Formula, Functional, Hirshfeld charge on the Pt in the first reactant [e], Ge-H distance (reacting bond in the second reactant) [Å], Ge-H Mayer bond order (reacting bond in the second reactant), Hirshfeld charge on the Ge in the second reactant [e]
bimolecular oxidative-addition reaction between Pt(CH2CHCH2)2(g) and GeH4(g) producing PtH(CH2CHCH2)2(GeH3)(g), ωB97X-D3(BJ), 0.27, 1.53, 0.96, 0.24